We ran PBE0 on Cs2HfF6 (caesium hexafluorohafnate) [Fm-3m] and found that its net magnetic moment μ is 0.00 μB/atom.
We ran DFT-r2SCAN on CuIn [P6/mmm] and found that its heat of formation is -0.06 eV/atom.
When BaThO3 (barium thorium oxide) [Pnma] is calculated with DFT-HSE06, the calculated direct gap Eg^dir is 5.53 eV.
We ran DFT-r2SCAN on Ac2MgTiO6 [P21/m] and found that its net magnetic moment μ is 0.00 μB/atom.
We ran r2SCAN+rVV10 on Y3C3SCl [C2/m] and found that its mean in-plane plasma energy ħω_p is 4.75 eV.
When EuTh2B6C3 [R-3m] is calculated with DFT-r2SCAN (remark: the magnetic order is undecided), the max. atomic moment is 6.55 μ_B, the magnetisation μ0M is 0.00 T, the magnitude of the spin polarisation P at the Fermi energy is 0.0 % and the energy advantage of parallel spin alignment over the best alternative arrangement is -3 meV per magnetic atom.
When CuSeS [Pca21] is calculated with DFT-r2SCAN, the minimum plasma energy over polarizations is 3.94 eV, the flat-surface absorptance averaged over the solar spectrum is 56 %, the plasmonic quality factor −ε1/ε2 at 633 nm is 0.00 and the reflectance (633 nm) is 11 %.
We ran DFT-r2SCAN on LaInSb2 [P4/nmm] and found that its heat of formation is -0.70 eV/atom.
We ran r2SCAN+rVV10 on γ-cadmium dihydroxide and found that its heat of formation is -1.19 eV/atom. When Cd(OH)2 (P-3m1) is measured, the formation enthalpy is -560.7 kJ/mol (298.15 K, precipitated).
We ran r2SCAN+rVV10 on Cs2SrCl4 [I-42d] and found that its net magnetic moment μ is 0.00 μB/atom.
When NaPoI [P4/nmm] is calculated with DFT-PBE, the heat of formation is -0.75 eV/atom.
We ran DFT-r2SCAN on ScFeGa4Si [P4/mmm] and found that its r.m.s. velocity on the Fermi surface is 5.18 10⁵ m/s.
We ran DFT-r2SCAN on MoPtGe [Pnma] and found that its net magnetic moment μ is 0.00 μB/atom.
We ran DFT-r2SCAN on TbLuW2C3 [Cm] and found that its heat of formation is -0.43 eV/atom.
We ran DFT-r2SCAN on Ba2CaUO6 [Fm-3m] and found that its ρ is 6.54 g cm⁻³, its E_hull (compound itself excluded from the hull) is 27 meV/atom and its energy of cohesion is 6.23 eV/atom.
When ScP3O8F2 [P1] is calculated with r2SCAN, of the electrons alone, at long wavelengths, the optical refractive index is 1.558 and the refractive index anisotropy (Δn) is 0.046.
When Rb2WO4 (dirubidium tungstate) [Cmcm] is calculated with DFT-HSE06, the calculated bandgap energy is 6.05 eV.
When NaTbW2O8 [P1] is calculated with DFT-r2SCAN (remark: 4f levels left out), the calculated bandgap energy is 3.97 eV.
When Sc2Ni4PbSn [P4/mmm] is calculated with DFT-PBEsol, the PBEsol temperature derivative of pressure at constant volume and 300 K is 6.19 MPa/K.
We ran r2SCAN+rVV10 on Th3C5 [C2] and found that its cell volume per atom is 16.4 A^3/atom.
When PdTe5Se3 [P3m1] is calculated with r2SCAN+rVV10, the mean absorption cross section per unit volume of a small sphere in water at wavelengths from 400 to 700 nm is 9.6 μm² per μm³.
When Li2B2S5 [Cmme] (temperature: 300) is calculated with Boltzmann equation in PET-MAD, on a structure that the potential relaxed and DFT didn't, the proportion of lattice thermal conductivity due to interband phonon tunnelling at 300 K (Boltzmann transport, machine-learned interatomic potential) is 14 %, the Γ_4ph/Γ_total of heat-carrying modes (300 K, BTE, ML potential) is 13 % and the phonon mean free path at 50% cumulative lattice thermal conductivity at 300 K (BTE, machine-learning potential) is 8.8 nm.
We ran r2SCAN+rVV10 on LaI2Br [Cmcm] and found that its ρ is 5.28 g cm⁻³, its E_hull (compound itself excluded from the hull) is 7 meV/atom and its energy of cohesion is 4.07 eV/atom.
When Cu3ScSe3 [R-3] is calculated with DFT-HSE06, the calculated direct gap Eg^dir is 1.91 eV, the ρ is 5.95 g cm⁻³ and the E_hull (compound itself excluded from the hull) is -10 meV/atom. Experiment gives Cu3ScSe3 (trigonal, P-3) a density of 6.5 g/cm³ (X-ray).
When SrCu2Ga [R-3m] (wavelength: 497, thickness: 10) is calculated with r2SCAN, for the best-conducting or the mean polarisation, the ħω_p of the lowest plasmon (most conductive polarisation or polarisation average) is 3.21 eV.
We ran DFT-r2SCAN on Nb3GeC [Cmcm] and found that its flat-surface absorptance averaged over the solar spectrum is 42 %, its plasmonic quality factor −ε1/ε2 at 633 nm is 0.00, its reflectance (633 nm) is 56 %, its light transmittance τv of a layer of thickness 10 nm under daylight illumination is 21 %, its variation of reflectance R with polarisation at 633 nm is 5 points and its median-to-maximum ratio of the plasma frequencies along the three principal axes is 0.63.
When YZn3N3 [P63/m] is calculated with DFT-HSE06, the calculated direct gap Eg^dir is 1.50 eV, the ρ is 5.54 g cm⁻³ and the E_hull (compound itself excluded from the hull) is 57 meV/atom.
When HfSiO4 [I41/amd] is calculated with a calculation of effective masses (r2SCAN on HSE06's structure, without spin-orbit coupling), the average hole effective mass is 2.45 m_e, the electron effective mass for density of states calculations is 10.46 m_e, the lightest principal electron mass is 1.78 m_e, the heaviest principal electron mass is 16.53 m_e, the vertical energy gap from the conduction band edge to the next band up is 0.09 eV and the valence-band DOS effective mass is 3.65 m_e.
We ran r2SCAN, for the best-conducting or the mean polarisation on Sr2CuZnSi2 [P-6m2] (wavelength: 633, thickness: 10) and found that its ħω_p of the lowest plasmon (most conductive polarisation or polarisation average) is 2.91 eV.
When HgTh2N2Se2 [P42/nmc] is calculated with DFT-HSE06, the heat of formation is -1.56 eV/atom.
We ran DFT-r2SCAN on YThSbTe [R3m] and found that its cell volume per atom is 30.9 A^3/atom.
When KAgO [Cmme] is calculated with DFT-HSE06, the calculated bandgap energy is 2.70 eV.